When monoclinic RbCdRuCl6 (rubidium cadmium ruthenium chloride) (space group No. 5) is calculated with r2SCAN+rVV10 shifted to the HSE06 gap, the refractive index at long wavelengths is 1.81, the electronic permittivity is 3.29, the refractive index at 589 nm is 2.04, the birefringence at long wavelengths is 0.071, the birefringence at 589 nm is 0.346 and the onset of direct absorption at 1 per μm is 2.09 eV.

We ran r2SCAN shifted to the HSE06 gap on monoclinic Rb5NpO6 (rubidium neptunium oxide) (space group No. 12) and found that its refractive index at long wavelengths is 1.79, its electronic permittivity is 3.22, its refractive index at 589 nm is 1.84, its birefringence at long wavelengths is 0.016, its birefringence at 589 nm is 0.018 and its Abbe number is 24.

When triclinic C12H12CoN2O6V2 (space group No. 2) is calculated with r2SCAN+rVV10 shifted to the HSE06 gap, the refractive index at long wavelengths is 1.86, the electronic permittivity is 3.46, the refractive index at 589 nm is 1.92, the birefringence at long wavelengths is 0.121, the birefringence at 589 nm is 0.126 and the Abbe number is 17.

When Ba2YAlO5 (space group P21/c) is calculated with r2SCAN shifted to the HSE06 gap, the refractive index at long wavelengths is 1.87, the electronic permittivity is 3.48, the refractive index at 589 nm is 1.89, the birefringence at long wavelengths is 0.024, the birefringence at 589 nm is 0.025 and the Abbe number is 43.

We ran r2SCAN+U shifted to the HSE06 gap on triclinic NaMo3O4(PO4)3 (space group No. 2) and found that its refractive index at long wavelengths is 1.91, its electronic permittivity is 3.63, its refractive index at 589 nm is 1.98, its birefringence at long wavelengths is 0.159, its birefringence at 589 nm is 0.150 and its onset of direct absorption at 1 per μm is 2.91 eV.

We ran r2SCAN+rVV10 shifted to the HSE06 gap on orthorhombic Sr2InAlTe5 (strontium indium aluminum telluride) (space group No. 36) and found that its refractive index at long wavelengths is 2.87, its electronic permittivity is 8.23, its refractive index at 589 nm is 3.19, its birefringence at long wavelengths is 0.178, its birefringence at 589 nm is 0.502 and its onset of direct absorption at 1 per μm is 1.57 eV.

When tetragonal Rb4IO5 (space group No. 79) is calculated with r2SCAN shifted to the HSE06 gap, the refractive index at long wavelengths is 1.77, the electronic permittivity is 3.13, the refractive index at 589 nm is 1.73, the birefringence at long wavelengths is 0.154, the birefringence at 589 nm is 0.104 and the onset of direct absorption at 1 per μm is 1.88 eV.

We ran r2SCAN+rVV10 shifted to the HSE06 gap on rhombohedral Bi6GeSe10 (space group No. 166) and found that its refractive index at long wavelengths is 4.22, its electronic permittivity is 17.8, its refractive index at 589 nm is 5.82, its birefringence at long wavelengths is 0.198, its birefringence at 589 nm is 1.047 and its onset of direct absorption at 1 per μm is 1.29 eV.